Computed values

When the reaction Zr(N(CH3)2)2(Cp)* → Zr(N(CH3)2)2* + (Cp)* on Al-terminated D023-ZrAl3(110) is calculated with harmonic transition-state theory on rev-vdW-DF2 (remark: this method missed its lab check on barriers; the saddle has no imaginary mode on a rigid slab), the log10 of the forward rate constant in s⁻¹ (200 °C) is -10.0, the log10 of the forward rate constant in s⁻¹ (300 °C) is -5.9, the log10 of the forward rate constant in s⁻¹ (400 °C) is -2.9 and the log10 of the backward rate constant in s⁻¹ (300 °C, per site at unit coverages) is -1.0. When Mo(C₆H₆)(CO)₃* → Mo(cyclo[CCHCHCHCHCH])(CO)₃* + H* on CO-precovered Mo(110) (9.1 CO/nm²) (cell cross-section 1.75 nm^2) is calculated with harmonic transition-state theory on RPBE//rev-vdW-DF2 (remark: the barrier may be too high, as the path starts above the reactants' lowest state; may be too fast, as any rise to the separated fragments isn't counted), the log10 of the forward rate constant in s⁻¹ (200 °C) is -17.6, the log10 of the forward rate constant in s⁻¹ (300 °C) is -12.0 and the log10 of the forward rate constant in s⁻¹ (400 °C) is -8.1.